rutile germania, N atom occupying an O lattice site, charge 0, spin 1/2, about C2v symmetry, nucleus: O with 3 Ge at 1.88 to 1.90 Å, 2.47 Å from the atom with the most spin by PBEsol on HSE06 geometries → isotropic part of the ¹⁷O hyperfine tensor 4.74 MHz, ¹⁷O anisotropic HFCC A$_{aniso}$ (A∥ = A$_{iso}$ + 2A_aniso) -2.27 MHz, ¹⁷O quadrupolar coupling constant C$_{Q}$ 7.24 MHz, spin-up minus spin-down electron count in the atom's Voronoi cell 0.009 electrons
monoclinic hafnia, vacant O site, charge +1, spin 1/2, on the O site with 3 Hf at a mean 2.08 Å, about C1 symmetry, nucleus: O with 3 Hf at 2.05 to 2.11 Å, 3.65 Å from the atom with the most spin by DD-PBE0 on HSE06 geometries → isotropic part of the ¹⁷O hyperfine tensor -10.0 MHz, ¹⁷O anisotropic HFCC A$_{aniso}$ (A∥ = A$_{iso}$ + 2A_aniso) -3.00 MHz, ¹⁷O quadrupolar coupling constant C$_{Q}$ 0.73 MHz, spin-up minus spin-down electron count in the atom's Voronoi cell 0.043 electrons
4H-silicon carbide, interstitial O atom adjacent to an As atom occupying a Si lattice site, 4H polytype, charge 0, spin 1/2, on the quasi-cubic site of Si, about C1 symmetry, nucleus: O with 1 C at 1.38 Å and 2 Si at 1.63 to 2.06 Å, part of the defect, 1.63 Å from the atom with the most spin by HSE06 (remark: this charge is never the stable one; probably depends on the cell's size) → isotropic part of the ¹⁷O hyperfine tensor -41.1 MHz, ¹⁷O anisotropic HFCC A$_{aniso}$ (A∥ = A$_{iso}$ + 2A_aniso) -0.42 MHz, ¹⁷O quadrupolar coupling constant C$_{Q}$ -9.13 MHz, η$_{Q}$ 0.34, spin-up minus spin-down electron count in the atom's Voronoi cell 0.010 electrons, local s-channel spin population (PAW-sphere projection) 0.004 electrons
anatase TiO2 (space group I41/amd), Cu on Ti's site, charge -2, spin 1/2, about C2v symmetry, nucleus: O with 2 Ti at 1.86 to 1.93 Å and 1 Cu at 1.96 Å, 1.96 Å from the atom with the most spin, mean of 2 alike by PBEsol on HSE06 geometries → isotropic part of the ¹⁷O hyperfine tensor -44.1 MHz, ¹⁷O anisotropic HFCC A$_{aniso}$ (A∥ = A$_{iso}$ + 2A_aniso) -11.6 MHz, ¹⁷O quadrupolar coupling constant C$_{Q}$ -2.61 MHz, spin-up minus spin-down electron count in the atom's Voronoi cell 0.073 electrons
α-Al2O3 (space group R-3c), Ge on Al's site next to a vacancy of O, charge -2, spin 1/2, about C1 symmetry, nucleus: O with 3 Al at 1.77 to 1.85 Å, 2.41 Å from the atom with the most spin by PBEsol on HSE06 geometries → isotropic part of the ¹⁷O hyperfine tensor -81.8 MHz, ¹⁷O anisotropic HFCC A$_{aniso}$ (A∥ = A$_{iso}$ + 2A_aniso) -13.8 MHz, ¹⁷O quadrupolar coupling constant C$_{Q}$ 2.19 MHz, spin-up minus spin-down electron count in the atom's Voronoi cell 0.100 electrons
sinoite (disilicon dinitride oxide), vacant N site, charge +2, spin 1/2, about C1 symmetry, nucleus: O with 2 Si at 1.59 to 1.67 Å, 3.64 Å from the atom with the most spin by HSE06 (remark: this charge is never the stable one) → isotropic part of the ¹⁷O hyperfine tensor -42.8 MHz, ¹⁷O anisotropic HFCC A$_{aniso}$ (A∥ = A$_{iso}$ + 2A_aniso) -4.84 MHz, ¹⁷O quadrupolar coupling constant C$_{Q}$ -5.60 MHz, η$_{Q}$ 0.29, spin-up minus spin-down electron count in the atom's Voronoi cell 0.037 electrons, local s-channel spin population (PAW-sphere projection) 0.005 electrons
HfSiO4 (space group I41/amd), N on O's site next to a vacancy of O, charge 0, spin 1/2, about Cs symmetry, nucleus: O with 1 Si at 1.63 Å and 2 Hf at 2.14 to 2.22 Å, 3.5 Å from the atom with the most spin, mean of 2 alike by HSE06 (remark: this charge is never the stable one) → isotropic part of the ¹⁷O hyperfine tensor -7.40 MHz, ¹⁷O anisotropic HFCC A$_{aniso}$ (A∥ = A$_{iso}$ + 2A_aniso) -2.69 MHz, ¹⁷O quadrupolar coupling constant C$_{Q}$ -2.59 MHz, η$_{Q}$ 0.83, spin-up minus spin-down electron count in the atom's Voronoi cell 0.031 electrons, local s-channel spin population (PAW-sphere projection) 0.001 electrons
alpha-quartz SiO2 (space group P3221), C on O's site next to Ge on Si's site, charge -1, spin 1/2, about C1 symmetry, nucleus: O with 2 Si at 1.61 to 1.62 Å, 3.53 Å from the atom with the most spin by DD-PBE0 on HSE06 geometries → isotropic part of the ¹⁷O hyperfine tensor -3.12 MHz, ¹⁷O anisotropic HFCC A$_{aniso}$ (A∥ = A$_{iso}$ + 2A_aniso) -0.69 MHz, ¹⁷O quadrupolar coupling constant C$_{Q}$ -5.68 MHz, spin-up minus spin-down electron count in the atom's Voronoi cell 0.009 electrons
monoclinic ZrO2 (space group P21/c), N on O's site next to a vacancy of O, charge 0, spin 1/2, on the O site with 4 Zr at a mean 2.21 Å and the O site with 3 Zr at a mean 2.09 Å, about C1 symmetry, nucleus: O with 3 Zr at 2.06 to 2.15 Å, 3.61 Å from the atom with the most spin by PBEsol on HSE06 geometries → isotropic part of the ¹⁷O hyperfine tensor -7.44 MHz, ¹⁷O anisotropic HFCC A$_{aniso}$ (A∥ = A$_{iso}$ + 2A_aniso) -2.30 MHz, ¹⁷O quadrupolar coupling constant C$_{Q}$ 0.74 MHz, spin-up minus spin-down electron count in the atom's Voronoi cell 0.038 electrons
InGaZnO4 (space group P2/m), Li on Zn's site next to N on O's site, Ga and Zn ordered in rows, charge +1, spin 1/2, on the O site with 2 Ga and 2 Zn at a mean 2.03 Å, about C1 symmetry, nucleus: O with 2 Ga at 1.89 to 1.90 Å, 1 Li at 2.00 Å and 1 Zn at 2.21 Å, 3.35 Å from the atom with the most spin by r2SCAN on HSE06 geometries (remark: this charge is never the stable one; in a test radical the isotropic part was over 25% off the all-electron value) → isotropic part of the ¹⁷O hyperfine tensor -8.72 MHz, ¹⁷O anisotropic HFCC A$_{aniso}$ (A∥ = A$_{iso}$ + 2A_aniso) -3.57 MHz
beta-gallium(III) oxide (space group C2/m), interstitial N atom, charge 0, spin 1/2, about C1 symmetry, nucleus: O with 3 Ga at 1.83 to 1.95 Å, 2.74 Å from the atom with the most spin by r2SCAN on HSE06 geometries (remark: in a test radical the isotropic part was over 25% off the all-electron value) → isotropic part of the ¹⁷O hyperfine tensor -8.74 MHz, ¹⁷O anisotropic HFCC A$_{aniso}$ (A∥ = A$_{iso}$ + 2A_aniso) -2.49 MHz
zinc oxide (ZnO), vacant Zn site adjacent to a Si atom occupying a Zn lattice site, charge +2, spin 1, about Cs symmetry, nucleus: O with 3 Zn at 2.00 to 2.01 Å, with the most spin, mean of 2 alike by r2SCAN on HSE06 geometries (remark: in a test radical the isotropic part was over 25% off the all-electron value) → isotropic part of the ¹⁷O hyperfine tensor -36.0 MHz, ¹⁷O anisotropic HFCC A$_{aniso}$ (A∥ = A$_{iso}$ + 2A_aniso) -42.8 MHz
HZO (HfZrO$_{4}$) (space group Pc), Fe atom occupying a Hf lattice site, polar orthorhombic phase, Hf and Zr in alternate (001) planes, charge 0, spin 3, about C1 symmetry, nucleus: O with 1 Fe at 2.08 Å, 2 Zr at 2.11 to 2.24 Å and 1 Hf at 2.23 Å, 2.08 Å from the atom with the most spin by PBEsol on HSE06 geometries (remark: a lower, rearranged state exists; not a gapped ground state in this method) → isotropic part of the ¹⁷O hyperfine tensor -8.09 MHz, ¹⁷O anisotropic HFCC A$_{aniso}$ (A∥ = A$_{iso}$ + 2A_aniso) -2.56 MHz, ¹⁷O quadrupolar coupling constant C$_{Q}$ -1.31 MHz, spin-up minus spin-down electron count in the atom's Voronoi cell 0.130 electrons
bixbyite indium(III) oxide (space group Ia-3), Cu atom occupying an In lattice site, charge -1, spin 1/2, on the In site with 6 O at a mean 2.19 Å, about C2 symmetry, nucleus: O with 1 Cu at 1.99 Å and 3 In at 2.18 to 2.21 Å, 1.99 Å from the atom with the most spin, mean of 2 alike by PBEsol on HSE06 geometries → isotropic part of the ¹⁷O hyperfine tensor -41.2 MHz, ¹⁷O anisotropic HFCC A$_{aniso}$ (A∥ = A$_{iso}$ + 2A_aniso) -17.2 MHz, ¹⁷O quadrupolar coupling constant C$_{Q}$ 1.95 MHz, spin-up minus spin-down electron count in the atom's Voronoi cell 0.107 electrons